Computed values

We ran r²SCAN+U on Ca4FeV3O12 (calcium iron vanadium oxide) (P-1) and found that its formation energy is -2.81 eV atom⁻¹.